DFT (r2SCAN) predicts that a Ga atom (bonded to 5 O; to 4 O without the defect; 2.37 Å from the defect) at interstitial H (charge -1; as a hydroxyl; nearest metals Ga at 2.4 Å, In at 2.7 Å, Ga at 2.7 Å, In at 2.9 Å and Ga at 3.2 Å) in InGaZnO4 quenched into the amorphous state at 3 K ps⁻¹ (remark: not checked against measurements; a learned potential made the glass; it may ionize in a larger cell; metals trap two of the electrons, and in HSE06 such forms are almost never as stable as charge +1; without the cell's charged background, about 0.2 eV higher per unit of positive charge; with the core hole its sign may differ) has a Ga 1s binding energy shift in the initial-state approximation, relative to the Ga mean in the pristine film of 0.18 eV and an initial-state chemical shift of the Ga 1s XPS binding energy from the same atom's defect-free value of 0.20 eV.
DFT (r2SCAN) gives a Ga atom (with a share of the trapped electrons; neighbours O at 1.89, 1.91 and 1.91 Å; nearest metal Zn at 2.71 Å; 1.69 Å from the defect) at an O vacancy (charge 0; the missing O was bonded to 1 In, 1 Ga and 2 Zn; nearest metals Ga at 1.7 Å, Zn at 1.9 Å, Zn at 2.0 Å, In at 2.9 Å and Ga at 3.2 Å) in amorphous In-Ga-Zn oxide (In:Ga:Zn = 4:2:3) (remark: not checked against measurements; a learned potential made the glass; with the core hole its sign may differ) a Ga 1s binding energy shift in the initial-state approximation, relative to the Ga mean in the pristine film of 0.39 eV and an initial-state chemical shift of the Ga 1s XPS binding energy from the same atom's defect-free value of 0.09 eV.
DFT (r2SCAN) gives a Ga atom (bonded to 4 O; 3.38 Å from the defect) at an O vacancy holding two H (charge 0; as two H on metals; the missing O was bonded to 2 In, 1 Ga and 1 Zn; nearest metals In at 1.8 Å, Ga at 2.1 Å, Zn at 2.4 Å, In at 2.4 Å and In at 3.4 Å) in non-crystalline In–Ga–Zn oxide with [In]:[Ga]:[Zn] = 2:3:1 (remark: not checked against measurements; a learned potential made the glass; with the core hole its sign may differ) a Ga 1s binding energy shift in the initial-state approximation, relative to the Ga mean in the pristine film of -0.16 eV and an initial-state chemical shift of the Ga 1s XPS binding energy from the same atom's defect-free value of -0.04 eV.
DFT (r2SCAN) gives a Ga atom (bonded to 5 O; 3.92 Å from the defect) at an O vacancy (charge 0; the missing O was bonded to 4 Ga; nearest metals Ga at 1.5 Å, Ga at 1.8 Å, Ga at 2.3 Å, Ga at 2.3 Å and Ga at 3.4 Å) in Ga2O3 (amorphous) (remark: not checked against measurements; a learned potential made the glass; with the core hole its sign may differ) a Ga 1s binding energy shift in the initial-state approximation, relative to the Ga mean in the pristine film of -0.27 eV and an initial-state chemical shift of the Ga 1s XPS binding energy from the same atom's defect-free value of -0.06 eV.
DFT (r2SCAN) gives a Ga atom (with a share of the trapped electrons; neighbours O at 1.84, 1.87 and 1.93 Å; nearest metal Ga at 2.37 Å; 5.21 Å from the defect) at an O vacancy holding one H (charge -1; as H on metal; the missing O was bonded to 1 Ga and 3 Zn; nearest metals Ga at 1.8 Å, Zn at 1.9 Å, Zn at 2.2 Å, Zn at 2.6 Å and Zn at 3.3 Å) in non-crystalline In–Ga–Zn oxide with [In]:[Ga]:[Zn] = 1:3:6 (remark: not checked against measurements; a learned potential made the glass; metals trap two of the electrons, and in HSE06 such forms are almost never as stable as charge +1; without the cell's charged background, about 0.2 eV higher per unit of positive charge; with the core hole its sign may differ) a Ga 1s binding energy shift in the initial-state approximation, relative to the Ga mean in the pristine film of -0.19 eV and an initial-state chemical shift of the Ga 1s XPS binding energy from the same atom's defect-free value of -0.22 eV.
DFT (r2SCAN) gives a Ga atom (bonded to 4 O and 1 H; to 5 O without the defect; 2.09 Å from the defect) at an O vacancy holding one H (charge +1; as H on metal; the missing O was bonded to 3 Ga; nearest metals Ga at 1.8 Å, Ga at 2.2 Å, Ga at 2.3 Å, Ga at 2.8 Å and Ga at 3.4 Å) in a-InGaO (In:Ga = 1:5) (remark: not checked against measurements; a learned potential made the glass; without the cell's charged background, about 0.2 eV higher per unit of positive charge; with the core hole its sign may differ) a Ga 1s binding energy shift in the initial-state approximation, relative to the Ga mean in the pristine film of 0.57 eV and an initial-state chemical shift of the Ga 1s XPS binding energy from the same atom's defect-free value of 0.63 eV.
DFT (r2SCAN) gives a Ga atom (bonded to 4 O; 3.83 Å from the defect) at an O vacancy holding one H (charge -1; as H on metal; the missing O was bonded to 4 Zn; nearest metals Zn at 1.5 Å, Zn at 1.7 Å, In at 2.1 Å, Zn at 2.7 Å and Zn at 3.3 Å) in non-crystalline In–Ga–Zn oxide with [In]:[Ga]:[Zn] = 1:1:4 (remark: not checked against measurements; a learned potential made the glass; it may ionize in a larger cell; metals trap two of the electrons, and in HSE06 such forms are almost never as stable as charge +1; without the cell's charged background, about 0.2 eV higher per unit of positive charge; with the core hole its sign may differ) a Ga 1s binding energy shift in the initial-state approximation, relative to the Ga mean in the pristine film of -0.06 eV and an initial-state chemical shift of the Ga 1s XPS binding energy from the same atom's defect-free value of 0.06 eV.
DFT (r2SCAN) predicts that a Ga atom (bonded to 4 O; 3.43 Å from the defect) at interstitial H (charge +1; as a hydroxyl; nearest metals Ga at 2.5 Å, Ga at 2.6 Å, In at 2.7 Å, In at 3.0 Å and In at 3.0 Å) in amorphous In-Ga oxide (In:Ga = 1:1) (remark: not checked against measurements; a learned potential made the glass; without the cell's charged background, about 0.2 eV higher per unit of positive charge; with the core hole its sign may differ) has a Ga 1s binding energy shift in the initial-state approximation, relative to the Ga mean in the pristine film of -0.20 eV and an initial-state chemical shift of the Ga 1s XPS binding energy from the same atom's defect-free value of 0.08 eV.
DFT (r2SCAN) predicts that a Ga atom (neighbours O at 1.82, 1.91, 1.95, 1.95 and 2.25 Å; nearest metal Zn at 2.98 Å) in non-crystalline In–Ga–Zn oxide with [In]:[Ga]:[Zn] = 2:1:2 (non-defective cell, melt-quench realization 2) (remark: not checked against measurements; a learned potential made the glass) has a Ga 1s binding energy shift in the initial-state approximation, relative to the Ga mean in the pristine film of 0.10 eV.
DFT (r2SCAN) gives a Ga atom (bonded to 4 O; 3.91 Å from the defect) at an O vacancy holding one H (charge -1; as H on metal; the missing O was bonded to 1 In and 2 Ga; nearest metals In at 1.6 Å, Ga at 1.7 Å, Ga at 2.0 Å, Zn at 3.4 Å and In at 3.8 Å) in non-crystalline In–Ga–Zn oxide with [In]:[Ga]:[Zn] = 1:2:1 (remark: not checked against measurements; a learned potential made the glass; metals trap two of the electrons, and in HSE06 such forms are almost never as stable as charge +1; without the cell's charged background, about 0.2 eV higher per unit of positive charge; with the core hole its sign may differ) a Ga 1s binding energy shift in the initial-state approximation, relative to the Ga mean in the pristine film of -0.25 eV and an initial-state chemical shift of the Ga 1s XPS binding energy from the same atom's defect-free value of -0.12 eV.
DFT (r2SCAN) predicts that a Ga atom (bonded to 5 O and 1 H; to 5 O without the defect; 1.97 Å from the defect) at interstitial H (charge -1; as H on metal; nearest metals Ga at 1.7 Å, Ga at 2.0 Å, Ga at 2.5 Å, Zn at 2.9 Å and Ga at 3.1 Å) in a-GaZnO (Ga:Zn = 5:1) (remark: not checked against measurements; a learned potential made the glass; usually not the lowest form at this charge; without the cell's charged background, about 0.2 eV higher per unit of positive charge; with the core hole its sign may differ) has a Ga 1s binding energy shift in the initial-state approximation, relative to the Ga mean in the pristine film of -0.21 eV and an initial-state chemical shift of the Ga 1s XPS binding energy from the same atom's defect-free value of -0.23 eV.
DFT (r2SCAN) predicts that a Ga atom (bonded to 4 O; 2.86 Å from the defect) at an O vacancy (charge +2; the missing O was bonded to 2 In and 1 Ga; nearest metals In at 2.5 Å, In at 2.6 Å, Ga at 2.9 Å, Ga at 3.1 Å and In at 3.5 Å) in a-InGaO (In:Ga = 3:1) (remark: not checked against measurements; a learned potential made the glass; without the cell's charged background, about 0.2 eV higher per unit of positive charge; with the core hole its sign may differ) has a Ga 1s binding energy shift in the initial-state approximation, relative to the Ga mean in the pristine film of 0.07 eV and an initial-state chemical shift of the Ga 1s XPS binding energy from the same atom's defect-free value of 0.04 eV.
DFT (r2SCAN) predicts that a Ga atom (bonded to 5 O; 3.55 Å from the defect) at an O vacancy (charge 0; the missing O was bonded to 1 Ga and 2 Zn; nearest metals Zn at 1.3 Å, Ga at 1.8 Å, Zn at 2.8 Å, Ga at 3.0 Å and Zn at 3.1 Å) in amorphous Ga-Zn oxide (Ga:Zn = 2:1) (remark: not checked against measurements; a learned potential made the glass; includes a lasting rearrangement of the glass; with the core hole its sign may differ) has a Ga 1s binding energy shift in the initial-state approximation, relative to the Ga mean in the pristine film of -0.61 eV and an initial-state chemical shift of the Ga 1s XPS binding energy from the same atom's defect-free value of -0.18 eV.
DFT (r2SCAN) predicts that a Ga atom (bonded to 4 O; 3.54 Å from the defect) at an O vacancy holding one H (charge -1; as H on metal; the missing O was bonded to 3 In and 1 Zn; nearest metals Ga at 1.6 Å, In at 1.7 Å, In at 2.4 Å, Zn at 3.0 Å and In at 3.6 Å) in non-crystalline In–Ga–Zn oxide with [In]:[Ga]:[Zn] = 2:1:1 (remark: not checked against measurements; a learned potential made the glass; metals trap two of the electrons, and in HSE06 such forms are almost never as stable as charge +1; without the cell's charged background, about 0.2 eV higher per unit of positive charge; with the core hole its sign may differ) has a Ga 1s binding energy shift in the initial-state approximation, relative to the Ga mean in the pristine film of -0.40 eV and an initial-state chemical shift of the Ga 1s XPS binding energy from the same atom's defect-free value of 0.00 eV.
DFT (r2SCAN) predicts that a Ga atom (bonded to 4 O; 3.82 Å from the defect) at interstitial H (charge -1; as H on metal; nearest metals Ga at 1.6 Å, In at 2.5 Å, Zn at 3.3 Å, Zn at 3.3 Å and In at 3.3 Å) in non-crystalline In–Ga–Zn oxide with [In]:[Ga]:[Zn] = 2:2:1 (remark: not checked against measurements; a learned potential made the glass; usually not the lowest form at this charge; without the cell's charged background, about 0.2 eV higher per unit of positive charge; with the core hole its sign may differ) has a Ga 1s binding energy shift in the initial-state approximation, relative to the Ga mean in the pristine film of 0.02 eV and an initial-state chemical shift of the Ga 1s XPS binding energy from the same atom's defect-free value of 0.02 eV.
DFT (r2SCAN) predicts that a Ga atom (bonded to 5 O; 2.21 Å from the defect) at interstitial H (charge -1; as H on metal; nearest metals Ga at 1.5 Å, Ga at 2.2 Å, Ga at 2.8 Å, Ga at 3.1 Å and Ga at 3.7 Å) in a-InGaO (In:Ga = 1:2) (remark: not checked against measurements; a learned potential made the glass; usually not the lowest form at this charge; includes a lasting rearrangement of the glass; without the cell's charged background, about 0.2 eV higher per unit of positive charge; with the core hole its sign may differ) has a Ga 1s binding energy shift in the initial-state approximation, relative to the Ga mean in the pristine film of -0.21 eV and an initial-state chemical shift of the Ga 1s XPS binding energy from the same atom's defect-free value of -0.21 eV.